DFT results

Calculations on ZnS2C2O6F6 (No. 148) with HSE06+D3(BJ) yield a volume of 13.1 Å³ per atom. With WC, we obtain for Co3N (No. 187) a density of states within about 0.2 eV of the Fermi level of 0.704 states/eV per atom, a mean Fermi velocity of 2.452 10⁵ m/s, a spin polarisation near the Fermi level of -69.02 % and a largest spin moment on one atom of 1.913 μB. Calculations on Cs2NaNbSe4 (I-42m) with HSE06 hybrid DFT yield a calculated band gap of 2.65 eV. With GGA-PBEsol, we obtain for Y4FeRuNi2 (I4/mmm) (-2.25% biaxial strain in the (110) plane, other dimensions held) a lowest optical phonon at the zone centre (negative if imaginary) of 90.00 cm⁻¹.